First-principles data

PBEsol on r²SCAN geometries predicts that solute Y atoms in RuSi [Pm$\bar{3}$m] (chemical potentials bounded by the elemental phases or spontaneous vacancy formation, competing compounds not considered) (remark: the same calculation in r2SCAN missed its lab check) has an equilibrium activation energy Q for diffusion via Si vacancies in the Ru-rich limit, measured from its lowest-energy site of 2.56 eV and an equilibrium activation energy Q for diffusion via Si vacancies in the Si-rich limit, measured from its lowest-energy site of 3.48 eV.